Computed values

compound & symmetry & case & method & calculated E$_g$ [eV] \\
\hline
Sc$_3$Pd$_2$Cu & No. 164 & - & r²SCAN+SOC & 0.00 \\
BaIrIn$_4$ & No. 51 & - & vdW-DF3-opt1 & 0.00 \\
WCo$_4$Al & No. 164 & - & HISS & 0.00 \\
ordered Mg$_{0.5}$Zn$_{0.5}$S(001) surface & No. 62 & 20.6 Å slab & DFT (PBEsol) & 2.19 \\